When Na3Ag3Mn3Te5S [Cm] (close dopant pair) is calculated with HLE17 (remark: not the ground state), the net spin moment of the cell is 30 μB and the largest spin moment on one atom is 4.506 μB.
When a neutral vacant N site (site 3 of 6) in Sc4In3AlN8 [Pmm2] (supercell of 32 atoms) is calculated with LDA (remark: doubtful), the net spin moment of the cell is 0.000 μB and the largest spin moment on one atom is 0.000 μB.
We ran M06-SX on a substitutional S impurity at the O site (site 2 of 2) in chromium dioxide (CrO2) [Pnma] (x_S = 12.5%) (remark: doubtful: the k-mesh, or the interpolation on it, may be too coarse) and found that its net spin moment of the cell is 8.857 μB.
We ran r²SCAN+D3(BJ) on Sn substituting for In (site 4 of 4) in In4Se3S [Pmm2] (1 in 16) (remark: doubtful: the moment doesn't fit the electron count, so bands are partly filled on this k-mesh) and found that its net spin moment of the cell is 0.778 μB and its largest spin moment on one atom is 0.102 μB.
We ran mBJ on a neutral Pb vacancy in BaPbCl4 [P4/mmm] (24-atom cell) and found that its net spin moment of the cell is 2 μB and its largest spin moment on one atom is 0.150 μB.
When a neutral vacant Gd site (site 2 of 2) in Gd2ZnO4 [C2/m] (supercell of 28 atoms) is calculated with GGA-PBEsol, the net spin moment of the cell is 46 μB and the largest spin moment on one atom is 6.796 μB.
We ran HISS on a substitutional Pb impurity at the In site in a sheet of InGaSeTe (1 of 9 replaced) (remark: doubtful) and found that its net spin moment of the cell is 1 μB.
When a substitutional Sr impurity at the La site in Cs2LaLuS4 [P-3m1] (1 of 4 replaced) is calculated with LDA (remark: doubtful), the net spin moment of the cell is 0.179 μB and the largest spin moment on one atom is 0.010 μB.
We ran LDA on a substitutional Zn impurity at the In site in H2InAsO5 [P-1] (1 of 4 replaced) and found that its net spin moment of the cell is 1 μB and its largest spin moment on one atom is 0.474 μB.
When a neutral As antisite on the Fe site in ferric arsenate (FeAsO4) [C2] (supercell of 24 atoms) is calculated with r²SCAN, the net spin moment of the cell is 5 μB and the largest spin moment on one atom is 3.890 μB.
We ran N12 on a substitutional P impurity at the S site (site 1 of 2) in In6TeS2Se3 [P3m1] (x_P = 25%) (remark: doubtful) and found that its net spin moment of the cell is 0.166 μB and its largest spin moment on one atom is 0.038 μB.
When a substitutional Cd impurity at the Ti site in orthorhombic perovskite BTO (x_Cd = 25%) is calculated with SCAN+rVV10 (remark: doubtful), the net spin moment of the cell is 2 μB.